reactant-side complex along the gas-phase abstraction path from Ta(CH₃)₃Cl₂ + GeH₃ to Ta(CH₃)₃Cl + GeH₃Cl, doublet by ωB97X-D3(BJ) => Ta-Cl distance (bond that the reaction breaks) 2.40 Å, Ta-Cl Mayer bond order (bond that the reaction breaks) 0.93, Ge-Cl distance (bond that the reaction forms) 2.91 Å, Ge-Cl Mayer bond order (bond that the reaction forms) 0.16
Ta(CH₃)₃Cl₂ + HI → Ta(CH₃)₃ClI + HCl TS (protolysis, gas phase), singlet path by ωB97X-D3(BJ) => Ta-Cl distance (breaking bond) 2.56 Å, Ta-Cl Mayer bond order (breaking bond) 0.65, H-I distance (breaking bond) 1.80 Å, H-I Mayer bond order (breaking bond) 0.58, Ta-I distance (forming bond) 2.99 Å, Ta-I Mayer bond order (forming bond) 0.52
exchange reaction TaH₂Cl₃(g) + AlH₃(g) → TaH₃Cl₂(g) + AlH₂Cl(g) by ωB97X-D3(BJ) => Ta-Cl distance (reacting bond in the first reactant) 2.28 Å, Ta-Cl Mayer bond order (reacting bond in the first reactant) 1.21, Hirshfeld charge on the Ta in the first reactant 0.57 e, Al-H distance (reacting bond in the second reactant) 1.59 Å, Al-H Mayer bond order (reacting bond in the second reactant) 0.95, Hirshfeld charge on the Al in the second reactant 0.49 e